Calculated properties

With HSE06, we obtain for wurtz-stannite Cu$_2$CdSiS$_4$ a valence band complexity factor N$_v$*K* from HSE06 of 1.2, a smallest eigenvalue of the HSE06 hole effective mass tensor of 0.53 m_e, a largest principal hole effective mass (HSE06) of 2.21 m_e, a minimum same-k energy spacing between the topmost valence band and the next near the valence band maximum in HSE06 of 0.09 eV, an assured p-type complexity factor at the HSE06 level of 1.2 and an assured hole DOS mass m$_{dh}$ calculated with the HSE06 hybrid functional of 1.18 m_e.
Calculations on Cu2In2Se3S in C2 with HSE06 yield a valence band complexity factor N$_v$*K* from HSE06 of 1.2, a smallest eigenvalue of the HSE06 hole effective mass tensor of 0.70 m_e, a largest principal hole effective mass (HSE06) of 0.92 m_e, a minimum same-k energy spacing between the topmost valence band and the next near the valence band maximum in HSE06 of 0.02 eV, an assured p-type complexity factor at the HSE06 level of 1.2 and an assured hole DOS mass m$_{dh}$ calculated with the HSE06 hybrid functional of 0.90 m_e.
With HSE06, we obtain for Er2HfS5 in Pnma (remark: without spin-orbit coupling) a valence band complexity factor N$_v$*K* from HSE06 of 1.0, a smallest eigenvalue of the HSE06 hole effective mass tensor of 0.58 m_e, a largest principal hole effective mass (HSE06) of 0.89 m_e, a minimum same-k energy spacing between the topmost valence band and the next near the valence band maximum in HSE06 of 0.09 eV, an assured p-type complexity factor at the HSE06 level of 1.0 and an assured hole DOS mass m$_{dh}$ calculated with the HSE06 hybrid functional of 0.71 m_e.
Calculations on CuCdGaS$_3$ in Cm with HSE06 yield a valence band complexity factor N$_v$*K* from HSE06 of 4.6, a smallest eigenvalue of the HSE06 hole effective mass tensor of 0.28 m_e, a largest principal hole effective mass (HSE06) of 39.86 m_e, a minimum same-k energy spacing between the topmost valence band and the next near the valence band maximum in HSE06 of 0.25 eV, an assured p-type complexity factor at the HSE06 level of 3.6 and an assured hole DOS mass m$_{dh}$ calculated with the HSE06 hybrid functional of 1.47 m_e.
With HSE06, we obtain for Ag$_2$CdGeTe$_2$S$_2$ in C2 a valence band complexity factor N$_v$*K* from HSE06 of 1.1, a smallest eigenvalue of the HSE06 hole effective mass tensor of 0.38 m_e, a largest principal hole effective mass (HSE06) of 0.99 m_e, a minimum same-k energy spacing between the topmost valence band and the next near the valence band maximum in HSE06 of 0.12 eV, an assured p-type complexity factor at the HSE06 level of 1.1 and an assured hole DOS mass m$_{dh}$ calculated with the HSE06 hybrid functional of 0.60 m_e.
With HSE06, we obtain for rock-salt InN in Fm-3m a valence band complexity factor N$_v$*K* from HSE06 of 70.0, a smallest eigenvalue of the HSE06 hole effective mass tensor of 0.53 m_e, a largest principal hole effective mass (HSE06) of 0.53 m_e, a minimum same-k energy spacing between the topmost valence band and the next near the valence band maximum in HSE06 of 0.01 eV, an assured p-type complexity factor at the HSE06 level of 30.1 and an assured hole DOS mass m$_{dh}$ calculated with the HSE06 hybrid functional of 5.07 m_e.
Calculations on AgCuZnSnTe4 in I-4 with HSE06 yield a valence band complexity factor N$_v$*K* from HSE06 of 0.8, a smallest eigenvalue of the HSE06 hole effective mass tensor of 0.41 m_e, a largest principal hole effective mass (HSE06) of 0.41 m_e, a minimum same-k energy spacing between the topmost valence band and the next near the valence band maximum in HSE06 of 0.05 eV, an assured p-type complexity factor at the HSE06 level of 0.8 and an assured hole DOS mass m$_{dh}$ calculated with the HSE06 hybrid functional of 0.37 m_e.
Calculations on CuAu-ordered Ga$_{0.5}$Al$_{0.5}$As in P-4m2 with HSE06 yield a valence band complexity factor N$_v$*K* from HSE06 of 1.5, a smallest eigenvalue of the HSE06 hole effective mass tensor of 0.46 m_e, a largest principal hole effective mass (HSE06) of 0.48 m_e, a minimum same-k energy spacing between the topmost valence band and the next near the valence band maximum in HSE06 of 0.02 eV, an assured p-type complexity factor at the HSE06 level of 1.5 and an assured hole DOS mass m$_{dh}$ calculated with the HSE06 hybrid functional of 0.60 m_e.
Calculations on CuGa$_2$AsSe$_2$ in I-4m2 with HSE06 yield a valence band complexity factor N$_v$*K* from HSE06 of 0.8, a smallest eigenvalue of the HSE06 hole effective mass tensor of 0.52 m_e, a largest principal hole effective mass (HSE06) of 0.70 m_e, a minimum same-k energy spacing between the topmost valence band and the next near the valence band maximum in HSE06 of 0.06 eV, an assured p-type complexity factor at the HSE06 level of 0.8 and an assured hole DOS mass m$_{dh}$ calculated with the HSE06 hybrid functional of 0.49 m_e.
Calculations on Cd$_2$SnSiP$_4$ in I-4 with HSE06 yield a valence band complexity factor N$_v$*K* from HSE06 of 1.6, a smallest eigenvalue of the HSE06 hole effective mass tensor of 0.49 m_e, a largest principal hole effective mass (HSE06) of 0.67 m_e, a minimum same-k energy spacing between the topmost valence band and the next near the valence band maximum in HSE06 of 0.04 eV, an assured p-type complexity factor at the HSE06 level of 1.6 and an assured hole DOS mass m$_{dh}$ calculated with the HSE06 hybrid functional of 0.82 m_e.
With HSE06, we obtain for ordered In$_{0.5}$Ga$_{0.5}$Br$_2$ in P2/c a valence band complexity factor N$_v$*K* from HSE06 of 1.0, a smallest eigenvalue of the HSE06 hole effective mass tensor of 1.41 m_e, a largest principal hole effective mass (HSE06) of 3.87 m_e, a minimum same-k energy spacing between the topmost valence band and the next near the valence band maximum in HSE06 of 0.02 eV, an assured p-type complexity factor at the HSE06 level of 1.0 and an assured hole DOS mass m$_{dh}$ calculated with the HSE06 hybrid functional of 2.04 m_e.
With HSE06, we obtain for HgCd2Te3 in Cc a valence band complexity factor N$_v$*K* from HSE06 of 1.8, a smallest eigenvalue of the HSE06 hole effective mass tensor of 0.47 m_e, a largest principal hole effective mass (HSE06) of 0.48 m_e, a minimum same-k energy spacing between the topmost valence band and the next near the valence band maximum in HSE06 of 0.00 eV, an assured p-type complexity factor at the HSE06 level of 1.8 and an assured hole DOS mass m$_{dh}$ calculated with the HSE06 hybrid functional of 0.71 m_e.
With HSE06, we obtain for Ag$_2$Al$_2$Te$_3$Se in C2 a valence band complexity factor N$_v$*K* from HSE06 of 0.9, a smallest eigenvalue of the HSE06 hole effective mass tensor of 0.32 m_e, a largest principal hole effective mass (HSE06) of 0.89 m_e, a minimum same-k energy spacing between the topmost valence band and the next near the valence band maximum in HSE06 of 0.11 eV, an assured p-type complexity factor at the HSE06 level of 0.9 and an assured hole DOS mass m$_{dh}$ calculated with the HSE06 hybrid functional of 0.50 m_e.
With HSE06, we obtain for CdAlSbSe in R3m a valence band complexity factor N$_v$*K* from HSE06 of 1.5, a smallest eigenvalue of the HSE06 hole effective mass tensor of 0.20 m_e, a largest principal hole effective mass (HSE06) of 2.02 m_e, a minimum same-k energy spacing between the topmost valence band and the next near the valence band maximum in HSE06 of 0.29 eV, an assured p-type complexity factor at the HSE06 level of 1.5 and an assured hole DOS mass m$_{dh}$ calculated with the HSE06 hybrid functional of 0.37 m_e.
With HSE06, we obtain for AgZn$_2$GaSe$_4$ in I-42m a valence band complexity factor N$_v$*K* from HSE06 of 1.1, a smallest eigenvalue of the HSE06 hole effective mass tensor of 0.64 m_e, a largest principal hole effective mass (HSE06) of 0.78 m_e, a minimum same-k energy spacing between the topmost valence band and the next near the valence band maximum in HSE06 of 0.00 eV, an assured p-type complexity factor at the HSE06 level of 1.1 and an assured hole DOS mass m$_{dh}$ calculated with the HSE06 hybrid functional of 0.77 m_e.
With HSE06, we obtain for MgCd2ZnO4 in Imma a valence band complexity factor N$_v$*K* from HSE06 of 4.8, a smallest eigenvalue of the HSE06 hole effective mass tensor of 0.65 m_e, a largest principal hole effective mass (HSE06) of 1.46 m_e, a minimum same-k energy spacing between the topmost valence band and the next near the valence band maximum in HSE06 of 0.00 eV, an assured p-type complexity factor at the HSE06 level of 3.7 and an assured hole DOS mass m$_{dh}$ calculated with the HSE06 hybrid functional of 2.17 m_e.
With HSE06, we obtain for FeSi-type RuSi in P2$_1$3 a valence band complexity factor N$_v$*K* from HSE06 of 3.0, a smallest eigenvalue of the HSE06 hole effective mass tensor of 1.21 m_e, a largest principal hole effective mass (HSE06) of 1.21 m_e, a minimum same-k energy spacing between the topmost valence band and the next near the valence band maximum in HSE06 of 0.35 eV, an assured p-type complexity factor at the HSE06 level of 3.0 and an assured hole DOS mass m$_{dh}$ calculated with the HSE06 hybrid functional of 2.49 m_e.
With HSE06, we obtain for PrLuSe3 in Cmcm (remark: without spin-orbit coupling) a valence band complexity factor N$_v$*K* from HSE06 of 1.2, a smallest eigenvalue of the HSE06 hole effective mass tensor of 0.28 m_e, a largest principal hole effective mass (HSE06) of 1.21 m_e, a minimum same-k energy spacing between the topmost valence band and the next near the valence band maximum in HSE06 of 0.24 eV, an assured p-type complexity factor at the HSE06 level of 1.2 and an assured hole DOS mass m$_{dh}$ calculated with the HSE06 hybrid functional of 0.65 m_e.
With HSE06, we obtain for MgB$_4$ in Pnma a valence band complexity factor N$_v$*K* from HSE06 of 1.4, a smallest eigenvalue of the HSE06 hole effective mass tensor of 0.15 m_e, a largest principal hole effective mass (HSE06) of 0.65 m_e, a minimum same-k energy spacing between the topmost valence band and the next near the valence band maximum in HSE06 of 2.06 eV, an assured p-type complexity factor at the HSE06 level of 1.4 and an assured hole DOS mass m$_{dh}$ calculated with the HSE06 hybrid functional of 0.38 m_e.
With HSE06, we obtain for BaGe$_2$P$_2$ in P4$_2$mc a valence band complexity factor N$_v$*K* from HSE06 of 0.9, a smallest eigenvalue of the HSE06 hole effective mass tensor of 0.35 m_e, a largest principal hole effective mass (HSE06) of 0.36 m_e, a minimum same-k energy spacing between the topmost valence band and the next near the valence band maximum in HSE06 of 0.55 eV, an assured p-type complexity factor at the HSE06 level of 0.9 and an assured hole DOS mass m$_{dh}$ calculated with the HSE06 hybrid functional of 0.33 m_e.
Calculations on PrInS$_2$ in R-3m with HSE06 (remark: without spin-orbit coupling) yield a valence band complexity factor N$_v$*K* from HSE06 of 1.1, a smallest eigenvalue of the HSE06 hole effective mass tensor of 0.18 m_e, a largest principal hole effective mass (HSE06) of 0.41 m_e, a minimum same-k energy spacing between the topmost valence band and the next near the valence band maximum in HSE06 of 1.82 eV, an assured p-type complexity factor at the HSE06 level of 1.1 and an assured hole DOS mass m$_{dh}$ calculated with the HSE06 hybrid functional of 0.30 m_e.
Calculations on Cu2MgSiTe4 in I-42m with HSE06 yield a valence band complexity factor N$_v$*K* from HSE06 of 1.5, a smallest eigenvalue of the HSE06 hole effective mass tensor of 0.41 m_e, a largest principal hole effective mass (HSE06) of 0.47 m_e, a minimum same-k energy spacing between the topmost valence band and the next near the valence band maximum in HSE06 of 0.02 eV, an assured p-type complexity factor at the HSE06 level of 1.5 and an assured hole DOS mass m$_{dh}$ calculated with the HSE06 hybrid functional of 0.59 m_e.
With HSE06, we obtain for BaTe2 in I4/mcm a valence band complexity factor N$_v$*K* from HSE06 of 1.4, a smallest eigenvalue of the HSE06 hole effective mass tensor of 0.29 m_e, a largest principal hole effective mass (HSE06) of 1.76 m_e, a minimum same-k energy spacing between the topmost valence band and the next near the valence band maximum in HSE06 of 1.17 eV, an assured p-type complexity factor at the HSE06 level of 1.4 and an assured hole DOS mass m$_{dh}$ calculated with the HSE06 hybrid functional of 0.51 m_e.
With HSE06, we obtain for Pb4SnTe5 in R-3m a valence band complexity factor N$_v$*K* from HSE06 of 3.9, a smallest eigenvalue of the HSE06 hole effective mass tensor of 0.05 m_e, a largest principal hole effective mass (HSE06) of 0.06 m_e, a minimum same-k energy spacing between the topmost valence band and the next near the valence band maximum in HSE06 of 0.27 eV, an assured p-type complexity factor at the HSE06 level of 1.2 and an assured hole DOS mass m$_{dh}$ calculated with the HSE06 hybrid functional of 0.07 m_e.